DFT results

rev-vdW-DF2//r2SCAN+rVV10 gives an inhibitor layer of aniline (bound by aniline + OH* → C6H6N* + H2O) on GaN(0001), with OH on three in four of the top Ga atoms and H2O on the rest (1.05 nm² cell) (remark: r2SCAN+rVV10 missed its lab check on layers' densities and losses; sensitive to the site; some protons have moved; the slab has a lower form; this layer may not form) a saturation coverage (until sites run out or further molecules gain over 0.5 eV less than the first) of 2.9 molecules per nm². r2SCAN+rVV10 predicts that an inhibitor layer of pyridine (bound by pyridine → C5H4N* + ½ H2) on pristine cubic TaN(100), distorted (1.54 nm² of surface per supercell) (remark: this method missed its lab check on layers' densities and losses; its electronic state is in doubt; r2SCAN+rVV10's magnetism here may be an artefact) has a saturation coverage (until sites run out or further molecules gain over 1.5 eV less than the first) of 5.2 molecules per nm². RPBE//r2SCAN+rVV10 gives an inhibitor layer of (dimethylamino)trimethylsilane (bound by SiMe3(NMe2) → SiC5H14N* + ½ H2) on bare W2N(001) (tetragonal, β-Mo2N-type) (1.46 nm² of surface per supercell) (remark: r2SCAN+rVV10 missed its lab check on layers' densities and losses; its electronic state is in doubt; the slab has a lower form) a saturation coverage (until sites run out or further molecules gain over 1.3 eV less than the first) of 2.0 molecules per nm². RPBE//r2SCAN+rVV10 gives an inhibitor layer of dichlorodimethylsilane (bound by SiMe2Cl2 → SiC2H6Cl* + Cl*) on bare Cu(111) (1.48 nm² cell) (remark: r2SCAN+rVV10 missed its lab check on layers' densities and losses; this layer may not form) a saturation coverage (until sites run out or further molecules gain over 0.5 eV less than the first) of 2.0 molecules per nm². r2SCAN+rVV10 gives an inhibitor layer of octylphosphonic acid (bound by OctPO3H2 + NH2* → PC8H18O3* + NH3) on a-Si3N4 slab terminated by NH2 (4.3 nm⁻²) and NH (4.3 nm⁻²) (1.16 nm² of surface per supercell) (remark: this method missed its lab check on layers' densities and losses; one patch of a glass that a learned potential made; the slab has a lower form) a saturation coverage (until sites run out or further molecules gain over 0.9 eV less than the first) of 4.3 molecules per nm². rev-vdW-DF2//r2SCAN+rVV10 predicts that an inhibitor layer of octylphosphonic acid (bound by OctPO3H2 → PC8H18O3* + ½ H2) on TiN(100) (clean surface) (1.78 nm² of surface per supercell) (remark: r2SCAN+rVV10 missed its lab check on layers' densities and losses; its electronic state is in doubt; the layer may not be full) has a saturation coverage (until sites run out or further molecules gain over 2.0 eV less than the first) of 5.0 molecules per nm². HSE06-D3(BJ)//r2SCAN+rVV10 predicts that an inhibitor layer of butylsilane (bound by SiH3(nBu) + H* → SiC4H11* + H2) on amorphous HfO2 with 6.7 OH/nm² (1.19 nm² of surface per supercell) (remark: r2SCAN+rVV10 missed its lab check on layers' densities and losses; one patch of a glass that a learned potential made; this layer may not form) has a saturation coverage (until sites run out or further molecules gain over 0.6 eV less than the first) of 4.2 molecules per nm². optB88-vdW//r2SCAN+rVV10 predicts that an inhibitor layer of aniline (bound by aniline → C6H6N* + ½ H2) on O-precovered Mo(110) (θ = 0.5 ML, threefold hollows, 2×1 structure) (1.82 nm² of surface per supercell) (remark: r2SCAN+rVV10 missed its lab check on layers' densities and losses) has a saturation coverage (until sites run out or further molecules gain over 0.7 eV less than the first) of 3.9 molecules per nm². rev-vdW-DF2//r2SCAN+rVV10 predicts that an inhibitor layer of (dimethylamino)trimethylsilane (bound by SiMe3(NMe2) + H* → SiC3H9* + C2H7N) on amorphous Ta2O5 with 4.7 OH/nm² (1.27 nm² of surface per supercell) (remark: r2SCAN+rVV10 missed its lab check on layers' densities and losses; one patch of a glass that a learned potential made; the slab has a lower form) has a saturation coverage (until sites run out or further molecules gain over 0.7 eV less than the first) of 3.1 molecules per nm². optB88-vdW//r2SCAN+rVV10 predicts that an inhibitor layer of butanethiol (bound by BuSH → C4H9S* + H*, opening a bond of the surface) on Si0.5Ge0.5(100) surface in which each Si–Ge dimer has OH on Si and H on Ge, with the OH alternating between the two sides of the row (1.22 nm² of surface per supercell) (remark: r2SCAN+rVV10 missed its lab check on layers' densities and losses; one more molecule would fit; this layer may not form) has a saturation coverage (until sites run out or further molecules gain over 0.5 eV less than the first) of 1.6 molecules per nm². RPBE//r2SCAN+rVV10 predicts that an inhibitor layer of butanethiol (bound by BuSH → C4H9S* + ½ H2) on Ru(0001) surface with a full monolayer of hydrogen adsorbed at fcc sites (1.57 nm² of surface per supercell) (remark: r2SCAN+rVV10 missed its lab check on layers' densities and losses; the full layer is unfavourable at 200 °C and 100 Pa; this layer may not form) has a saturation coverage (until sites run out or further molecules gain over 0.5 eV less than the first) of 3.8 molecules per nm². optB88-vdW//r2SCAN+rVV10 predicts that an inhibitor layer of phenylphosphonic acid (bound by PhPO3H2 + OH* → PC6H6O3* + H2O) on SiOCH model surface of methylated a-SiO2 (2.8 Si-CH3/nm², 1.4 OH/nm²) (1.45 nm² of surface per supercell) (remark: r2SCAN+rVV10 missed its lab check on layers' densities and losses; another form might fill its gaps; one patch of a glass that a learned potential made; the slab may have a lower form) has a saturation coverage (until sites run out or further molecules gain over 0.5 eV less than the first) of 0.7 molecules per nm².